First-principles data

| Compound | System | Method | Smallest distance between an sulfur atom and any tungsten atom [angstrom] | S solute Bader net charge [e] | Extra boundary-normal displacement of the grains compared with the clean boundary (positive = expansion) [angstrom] |
|---|---|---|---|---|---|
| S solute at the Σ5 (210)[001] STGB in bcc W | substituting for W, 1.11 solute atoms per nm² | r2SCAN | 2.37 | -1.24 | -0.04 |